DFT results

Compound & Symmetry & Theory & Result \\
\hline
NbNi4Zn & F-43m & r2SCAN meta-GGA & net moment 0.07 μB/atom \\
La2Co2SnGeC & Cm & r2SCAN meta-GGA & volume 19.6 Å³/atom \\
Ba2Cd & I4/mmm & r²SCAN+rVV10 & states at the Fermi level 1.04 per eV per atom \\
Bi$_{2}$ZnPdO$_{6}$ & R3, rhombohedral & r2SCAN meta-GGA & electrons per atom (filled shells, Pd 4d) 7.9; band centre from the valence band top (filled shells, Pd 4d) -3.93 eV; electrons per atom (filled shells, O 2p) 5.0; band centre from the valence band top (filled shells, O 2p) -3.16 eV \\
Sc$_{6}$InBi & P4/mmm, tetragonal & r2SCAN meta-GGA & states at Fermi level with spin-orbit coupling 0.68 per eV per atom \\
InSb$_{3}$Te$_{6}$ & P2$_{1}$/m, monoclinic & r²SCAN+rVV10 & mean Bader charge (In) 0.80 e; mean Bader charge (Sb) 0.59 e; mean Bader charge (Te) -0.43 e \\
CsCeTe$_{4}$ & P4/nbm, tetragonal & r²SCAN+rVV10 & volume 38.5 Å³/atom \\
CaAgP & P4/nmm, tetragonal & r²SCAN with spin–orbit coupling & valence spin splitting 0.00 meV; valence spin splitting coefficient α 0.00 eV Å; conduction spin splitting 0.00 meV; conduction spin splitting coefficient α 0.00 eV Å \\
Sr$_{3}$Pd$_{3}$Ga$_{8}$ & C2/m, monoclinic & r2SCAN meta-GGA & width of hyperbolic range 0.00 eV; mean interband ε2 from 800 to 2500 nm 48 \\
K$_{6}$MoP$_{4}$ & P6$_{3}$mc, hexagonal & r²SCAN+rVV10 & energy above hull 0.0 meV/atom; cohesive energy 2.89 eV/atom; density 2.21 g/cm³ \\
Co4Rh & I4/m & r2SCAN meta-GGA & resistivity times mean free path along worst axis 7.50 ×10⁻¹⁶ Ω m²; spin polarisation of current 33 % \\
Mn$_{3}$NiAl$_{4}$ & P4/mmm, tetragonal & r2SCAN meta-GGA & energy of formation -0.41 eV/atom \\
Rb$_{2}$SeI$_{4}$ & I4/mmm, tetragonal & r²SCAN+rVV10 & electron mass (in the ab plane) 0.34 m_e; electron mass (along c) 48 m_e \\
Sr$_{2}$CoC$_{4}$ & P$\bar{1}$, triclinic & r2SCAN meta-GGA & electrons per atom (filled shells, Co 3d) 7.8; band centre from the valence band top (filled shells, Co 3d) -1.58 eV; electrons per atom (filled shells, C 2p) 3.4; band centre from the valence band top (filled shells, C 2p) -4.30 eV \\
K$_{4}$CePa$_{3}$O$_{12}$ & Im$\bar{3}$m, cubic & r2SCAN meta-GGA & mean Bader charge (K) 0.86 e; mean Bader charge (Ce) 2.38 e; mean Bader charge (Pa) 2.95 e; mean Bader charge (O) -1.22 e \\
Na$_{3}$TcO$_{4}$ & P2/c, monoclinic & r2SCAN meta-GGA & net moment 0.25 μB/atom \\